DFT results

Crystal, Space group, System, Method, Maximum distance from Ga to its first-shell neighbors [angstrom], Strain perpendicular to the (100) plane [%]
ordered In0.25Ga0.75Se, Cm, "(100) biaxial strain, ε = -0.8%", r²SCAN+D3(BJ), 2.575, 0.541